r2SCAN+rVV10 predicts that the reaction Al-N + HBr → Al-Br + H-N of one molecule with one Al-N bond in a-AlN (at one 1.84 Å bond picked for a low transition state and for a low product, with the attacked Al bonded to 4 N, and the leaving N to 3 Al at angles of 104° and 120° to the bond, in the product) (remark: a learned potential made the glass; other bonds change too; the molecule falls apart with no barrier; the attacked bond doesn't fully break) has an attacked-Al Bader charge of 2.42 e, a net Bader charge on the departing N of -2.01 e, a net Bader charge on the reacting molecule's Br of -0.90 e and a Bader charge on the transferred H atom of 0.37 e.
r2SCAN+rVV10 predicts that the reaction Al-O + CH3OH → Al-OCH3 + H-O of one molecule with one Al-O bond in amorphous Al2O3 (at one 1.81 Å bond picked as typical, with the attacked Al bonded to 4 O, and the leaving O to 4 Al at angles of 105°, 106° and 109° to the bond, at the transition state) (remark: a learned potential made the glass; other bonds change too; a higher saddle may lie on the way) has an attacked-Al Bader charge of 2.50 e, a net Bader charge on the departing O of -1.60 e, a net Bader charge on the reacting molecule's O of -1.39 e and a Bader charge on the transferred H atom of 0.66 e.
r2SCAN+rVV10 predicts that the reaction Al-O + NH3 → Al-NH2 + H-O of one molecule with one Al-O bond in a-HfAl<sub>2</sub>O<sub>5</sub> (before the molecule approaches the Al of one AlO5 unit, at a typical 1.85 Å bond whose leaving O is shared by 3 Al at 100° and 131° to it) (remark: a learned potential made the glass) has an attacked-Al Bader charge of 2.50 e and a net Bader charge on the departing O of -1.66 e.
r2SCAN+rVV10 predicts that the reaction Al-O + H2O → Al-OH + H-O of one molecule with one Al-O bond in a-Zr<sub>2</sub>Al<sub>2</sub>O<sub>7</sub> (at one 1.82 Å bond picked as typical, with the attacked Al bonded to 5 O, and the leaving O to 1 Al and 2 Zr at angles of 108° and 136° to the bond, with the molecule beside it, before it reacts) (remark: a learned potential made the glass; other bonds change too) has an attacked-Al Bader charge of 2.50 e, a net Bader charge on the departing O of -1.42 e, a net Bader charge on the reacting molecule's O of -1.41 e and a Bader charge on the transferred H atom of 0.65 e.